[GGA-PBEsol] La-Ag-Pb compound LaAg2Pb2 in #139: near-Fermi-level density of states (DOS, window half-width ≈ 0.2 eV) = 0.282 states/eV per atom
[PBEsol+SOC] Na-Mg compound NaMg5 in #191, cell parameters taken from SrMg5: near-Fermi-level density of states (DOS, window half-width ≈ 0.2 eV) = 0.445 states/eV per atom
[MS1] Zr-Pd-Cu compound ZrPd2Cu in #139, under biaxial strain of -4.5% in the (110) plane: near-Fermi-level density of states (DOS, window half-width ≈ 0.2 eV) = 0.395 states/eV per atom, Fermi velocity averaged over the Fermi surface = 4.961 10⁵ m/s
[r²SCAN+rVV10] Co-Pt-Ni compound Co4PtNi in #187: near-Fermi-level density of states (DOS, window half-width ≈ 0.2 eV) = 0.575 states/eV per atom, DOS spin polarization near E_F = -51.21 %, maximum atom-resolved spin moment = 1.999 Bohr magnetons, orbital moment m_orb of the most strongly magnetic element = 0.074 Bohr magnetons
[HSE06 hybrid DFT] Zr-Ag-Zn compound ZrAgZn in #189, +3.6% shear deformation between [0001] and [1-100]: near-Fermi-level density of states (DOS, window half-width ≈ 0.2 eV) = 0.605 states/eV per atom, E(ε) − E(0) = 3.965 meV atom⁻¹, tangential stress = 1.867 GPa
[HSE12s+SOC] ScTaPt4Ga2 in P-6m2, at 6 GPa: near-Fermi-level density of states (DOS, window half-width ≈ 0.2 eV) = 0.329 states/eV per atom
[r²SCAN+rVV10] 1T-NbS2, uniaxial strain ε = -1% along [0001]: near-Fermi-level density of states (DOS, window half-width ≈ 0.2 eV) = 0.598 states/eV per atom, Fermi velocity averaged over the Fermi surface = 4.560 10⁵ m/s
[rMS-RPBEl] Cu-Co-Ni compound CuCo2Ni in #119: near-Fermi-level density of states (DOS, window half-width ≈ 0.2 eV) = 0.891 states/eV per atom, Fermi velocity averaged over the Fermi surface = 2.741 10⁵ m/s, DOS spin polarization near E_F = -67.98 %, maximum atom-resolved spin moment = 1.930 Bohr magnetons
[GGA-PBEsol] HfMoN2 in P-6m2, at 12 GPa: near-Fermi-level density of states (DOS, window half-width ≈ 0.2 eV) = 0.363 states/eV per atom
[PBEsol+SOC] europium selenide (EuSe2) in #139 (remark: doubtful): near-Fermi-level density of states (DOS, window half-width ≈ 0.2 eV) = 1.810 states/eV per atom
[DFT-LDA] Mn-Ru compound Mn5Ru in #38: near-Fermi-level density of states (DOS, window half-width ≈ 0.2 eV) = 1.195 states/eV per atom
[sX-LDA] iridium germanide (IrGe2) in #225: near-Fermi-level density of states (DOS, window half-width ≈ 0.2 eV) = 0.345 states/eV per atom, Fermi velocity averaged over the Fermi surface = 9.012 10⁵ m/s
[GGA-PBEsol] Ni-Cu compound NiCu4 in #139: near-Fermi-level density of states (DOS, window half-width ≈ 0.2 eV) = 0.522 states/eV per atom
[r2SCAN meta-GGA] tetragonal MoB, ε = +3% along [001], all other strain components zero: near-Fermi-level density of states (DOS, window half-width ≈ 0.2 eV) = 0.334 states/eV per atom, E(ε) − E(0) = 15.49 meV atom⁻¹, applied uniaxial stress (σ > 0 for tension) = 15.37 GPa
[GGA-PBEsol] TaPtTe4 in P2/m: near-Fermi-level density of states (DOS, window half-width ≈ 0.2 eV) = 0.595 states/eV per atom
[vdW-DF2] Mo2Co3Al in Cmmm: near-Fermi-level density of states (DOS, window half-width ≈ 0.2 eV) = 0.893 states/eV per atom
[r2SCAN meta-GGA] Y-Au-Ga-Al compound YAu2GaAl in #129: near-Fermi-level density of states (DOS, window half-width ≈ 0.2 eV) = 0.436 states/eV per atom
[HSE06 hybrid DFT] IrCoAl2 in P4/mmm, +1% biaxial strain in the (001) plane: near-Fermi-level density of states (DOS, window half-width ≈ 0.2 eV) = 0.186 states/eV per atom, DOS spin polarization near E_F = 7.69 %, maximum atom-resolved spin moment = 0.967 Bohr magnetons
[optB86b-vdW] CoMn2VO6 in R3 (remark: doubtful): near-Fermi-level density of states (DOS, window half-width ≈ 0.2 eV) = 0.432 states/eV per atom, maximum atom-resolved spin moment = 3.569 Bohr magnetons
[revTPSS] scandium zirconium titanium germanide (ScZr4TiGe4) in #83: near-Fermi-level density of states (DOS, window half-width ≈ 0.2 eV) = 0.943 states/eV per atom
[DFT-LDA] V-Pd compound VPd5 in #65, under biaxial strain of -0.8% in the (100) plane: near-Fermi-level density of states (DOS, window half-width ≈ 0.2 eV) = 1.002 states/eV per atom, DOS spin polarization near E_F = 35.10 %, maximum atom-resolved spin moment = 0.715 Bohr magnetons
[rev-vdW-DF2] GeSeTe in #156: near-Fermi-level density of states (DOS, window half-width ≈ 0.2 eV) = 0.561 states/eV per atom, Fermi velocity averaged over the Fermi surface = 9.482 10⁵ m/s
[SG4] Nb-Ag compound Nb3Ag4 in #139: near-Fermi-level density of states (DOS, window half-width ≈ 0.2 eV) = 0.652 states/eV per atom
[HSE06 hybrid DFT] B2 CdO, pressurized to 3 GPa: near-Fermi-level density of states (DOS, window half-width ≈ 0.2 eV) = 0.144 states/eV per atom
[r²SCAN-L] SbBSe in #166: near-Fermi-level density of states (DOS, window half-width ≈ 0.2 eV) = 0.135 states/eV per atom
[HSE06 hybrid DFT] Hf2NbGe2 in P4/mbm: near-Fermi-level density of states (DOS, window half-width ≈ 0.2 eV) = 0.325 states/eV per atom
[GGA-PBEsol] Ba-Al-In compound Ba3Al2In4 in #12, pressurized to 3 GPa: near-Fermi-level density of states (DOS, window half-width ≈ 0.2 eV) = 0.497 states/eV per atom
[vdW-DF2] AlV2C MAX phase in #194, under biaxial strain of -0.8% in the (11-20) plane: near-Fermi-level density of states (DOS, window half-width ≈ 0.2 eV) = 0.624 states/eV per atom, E(ε) − E(0) = 1.778 meV atom⁻¹, mean in-plane stress (negative in compression) = -2.738 GPa
[AM05] Fe3Pt in Pm-3n, spins parallel: near-Fermi-level density of states (DOS, window half-width ≈ 0.2 eV) = 0.972 states/eV per atom, DOS spin polarization near E_F = -56.87 %, maximum atom-resolved spin moment = 2.654 Bohr magnetons; vs observed: Fe3Pt (ordered fcc, Pm-3m): ordered moment 2.7 μB (for Fe)
[rMS-RPBEl] Ir-Ti compound IrTi7 in #225 (remark: doubtful: the average over energy may be far from the value at the Fermi level itself, and can even change the other way): near-Fermi-level density of states (DOS, window half-width ≈ 0.2 eV) = 1.811 states/eV per atom
[GGA-PBEsol] CdTiVO4 in Cm, on the lattice of MnTiVO4: near-Fermi-level density of states (DOS, window half-width ≈ 0.2 eV) = 0.402 states/eV per atom, DOS spin polarization near E_F = 59.39 %, maximum atom-resolved spin moment = 1.817 Bohr magnetons
[LDA+SOC] Ni3AuAl2 in P6/mmm: near-Fermi-level density of states (DOS, window half-width ≈ 0.2 eV) = 0.666 states/eV per atom